Simulation summary

[vdW-DF3-opt1] orthorhombic CO2 (Pbcn, orthorhombic), under 2 GPa: calculated smallest direct gap = 6.593 eV
[evGW0@r2SCAN] hexagonal YIn3C3 (P63/mmc, hexagonal): calculated smallest direct gap = 0.952 eV
[DFT-PBE] Sc2CoSi2 (C2/m): lattice constant a = 9.878 Å, lattice constant b = 3.956 Å, lattice constant c = 9.437 Å, β of the conventional cell = 118.8 °
[r2SCAN+rVV10] rhombohedral CoSnBi (R-3m, rhombohedral): calculated band gap = 0.00 eV
[HSE06+D3(BJ)] orthorhombic SnO (Pmn21, orthorhombic), [100]–[001] shear strain: +2.25%: calculated band gap = 2.06 eV [experimental value: unstrained SnO (P4/nmm): band gap 0.7 eV (indirect, optical absorption)]
[DD-RSH-CAM] rhombohedral PbAl2ZrO6 (R32, rhombohedral): calculated smallest direct gap = 4.478 eV
[DFT-PBEsol] monoclinic Rb4In4Po3Te (Cm, monoclinic): formation energy = -0.55 eV per atom
[EAM (force field)] orthorhombic NiAg4 (Immm, orthorhombic): bulk modulus = 113 GPa